Calculated properties

Q: What does DFT (PBE) give for Hf2Zr3N5 (R-3m) (-0.5% uniaxial strain along [010])?
A: The density of electronic states g(E) within roughly 0.2 eV on either side of the Fermi level is 0.325 states/eV per atom, the strain energy is 0.368 meV atom⁻¹ and the σ (uniaxial, tension positive) is -1.826 GPa.